Calculations on monoclinic ordered BaSi₀.₅Ge₀.₅O₃ (P2₁) with r2SCAN yield a mean electron mass of 0.44 m_e.
With LDA+SOC, we obtain for FrAu3S2 (P-3m1) (remark: doubtful) a mean electron mass of 0.28 m_e.
Calculations on rhombohedral ordered Cd₀.₁₂₅Hg₀.₅Zn₀.₃₇₅Te (R3m) with r²SCAN+D3(BJ) (remark: doubtful: the gap is so narrow that the bands may be inverted) yield a mean electron mass of 0.03 m_e.
Calculations on trigonal TiCdTeO₆ (P312) with r2SCAN yield a mean electron mass of 0.52 m_e.